First-principles data

[r2SCAN] (111) SrTiO3 surface (Pm-3m), Pm-3m perovskite, slab thickness 15.8 Å, stepped cut, 5.52 × 9.57 Å lateral supercell, O lying 0.53 Å under the outermost atom (remark: in r2SCAN the structure is unstable, or nearly so, even before it's strained; may depend on the slab's thickness): QTAIM atomic charge = -1.29 e, minimum O-Ti distance = 1.807 Å
[r2SCAN on HSE06 geometries] cubic diamond (C), Be at a substitutional site, charge 0, spin 1, about Cs symmetry, nucleus: C with 3 C at 1.50 to 1.52 Å and 1 Be at 1.61 Å, 2.74 Å from the atom with the most spin: ∫(ρ↑ − ρ↓) dV over the atom's Voronoi cell = 0.068 electrons
[rev-vdW-DF2] Ni(CH2CHCH2)2 adsorbate on Ni-terminated δ-Ni2Si(100) (lattice axes b < a < c): net charge of the adsorbed species by Bader analysis = -0.53 e
[r2SCAN+rVV10//rev-vdW-DF2] CH3NH(ads) → CH2NH(ads) + H(ads) on RuAl(110) with mixed Al/Ru termination (remark: not checked against measurements; the slab's lower magnetic state isn't used): surface reaction energy ΔE, each adsorbate in its own cell = -0.59 eV
[r2SCAN] wurtzite AlN, Pd-on-Al substitution, total magnetic moment 2 μB for q = -1 and 1 μB for q = -2 (remark: such barriers missed their lab check, and real ones can be far lower): Marcus barrier for electron capture in charge state -1 = 0.57 eV, Marcus hole-capture barrier, q = -2 = 2.35 eV
[HSE06 ΔSCF on r2SCAN+rVV10 geometries] (OH + H)/Si(100)-(2×1) (one pair per dimer, all OH on one side of the row), C atom (in a molecule with no bond to the surface; bonded to 3 H and C; one of 2 alike) of intact adsorbed iPrOH, coverage 0.85 × 10¹⁴ cm⁻² (remark: not checked against measurements; the surface is metastable, as it has a lower form): C 1s XPS binding-energy shift relative to C bonded to 3 H and C in gaseous propan-2-ol, mean over 2 such atoms = -1.27 eV
[DD-r2SCAN + one-dimensional multiphonon theory with HSE06 coupling] bixbyite In2O3 (Ia-3), Te-on-O substitution, total magnetic moment 1 μB for q = +1 and 0 μB for q = 0 (remark: one charge is never the lowest (negative U); the host also self-traps holes; from an extrapolated curve; depends on where the coupling is taken; such values missed their lab check badly, and real capture can be far faster): direct NMP hole capture cross section, 300 K, charge state 0 = 2.8e-23 cm²
[r2SCAN] WC (P-6m2), WC-type crystal, [0001] shear loading on (11-20), cell otherwise free to relax: stored elastic energy under 21% shear deformation = 370.1 meV/atom, stored elastic energy under 24.5% shear deformation = 466.3 meV/atom, stored elastic energy under 28% shear deformation = 558.1 meV/atom